YAlO3 (R-3c) (+2.25% biaxial strain in the (0001) plane) was studied in DFT (PBEsol), where its strain energy per atom equals 14.73 meV atom⁻¹ and its avg. in-plane stress (+ = tension) equals 10.44 GPa.
Within DFT (PBEsol), tetragonal TiBaO3 (+2% uniaxial strain along [100]) is found to have a strain energy per atom of 3.540 meV atom⁻¹ and an axial stress under uniaxial loading (tensile positive) of 4.407 GPa.